Simulation summary

K4ZnAsP (R3m)
functional: r²SCAN
average electron effective mass: 0.28 mₑ

Be3ZnS2Te2 (R3m)
functional: PBEsol
average electron effective mass: 0.25 mₑ

In3GaSe3S (Cm), sheet, 1-layer-thick film
functional: r²SCAN+D4
average electron effective mass: 0.23 mₑ

SnPb2CdZnSe5 (Cm)
functional: AM05
average electron effective mass: 0.18 mₑ

potassium aluminum indium telluride K2AlInTe4 (I-42m)
functional: PBEsol
average electron effective mass: 0.31 mₑ

Mg2CdZnS4 (Pm)
functional: LDA
average electron effective mass: 0.20 mₑ

WSSe (P-3m1), sheet, number of layers: 2
functional: r²SCAN
remark: doubtful
average electron effective mass: 0.33 mₑ

ZrSSe (P3m1), sheet, number of layers: 3
functional: PBE+D3(BJ)
average electron effective mass: 0.43 mₑ

Hg2TeO4 (P2/c)
functional: rev-vdW-DF2
remark: doubtful: the gap is so narrow that the bands may be inverted
average electron effective mass: 0.20 mₑ

magnesium cadmium zinc oxide MgCdZn2O4 (Cm)
functional: PBEsol
average electron effective mass: 0.16 mₑ

BiSbP2O8 (Pm)
functional: PBEsol
remark: doubtful
average electron effective mass: 0.55 mₑ

In2Ga3BN6 (P-6)
functional: LDA
average electron effective mass: 0.23 mₑ

vanadium tin oxide VSnO4 (I4_1md)
functional: r²SCAN
remark: doubtful
average electron effective mass: 3.11 mₑ

Cs2Li2Br3Cl (P4mm)
functional: revPBE+D3(BJ)
average electron effective mass: 0.38 mₑ

magnesium cadmium zinc oxide MgCdZn4O6 (P3)
functional: PBEsol
average electron effective mass: 0.16 mₑ

InGa2Se2S (Cm), sheet, 1 layer
functional: PBE
average electron effective mass: 0.20 mₑ

Hf2SSe3 (P-3m1)
functional: PBE+D3(BJ)
average electron effective mass: 0.39 mₑ

rock-salt yttrium nitride (Fm-3m)
functional: PBE
remark: doubtful: the gap is so narrow that the bands may be inverted
average electron effective mass: 0.16 mₑ

H5AsP2O10 (P-1)
functional: LDA
average electron effective mass: 1.19 mₑ

GeSn2SiO8 (P2/m)
functional: PBEsol
average electron effective mass: 0.23 mₑ

magnesium zinc chloride MgZn3Cl8 (P1)
functional: LDA
average electron effective mass: 0.39 mₑ

BaCdOSe (Pm)
functional: r²SCAN
average electron effective mass: 0.28 mₑ

Li2BiSbO6 (R3)
functional: rSCAN
average electron effective mass: 0.49 mₑ

HfPtS2Se2 (Pm), sheet, 1 layer
functional: rev-vdW-DF2
average electron effective mass: 0.41 mₑ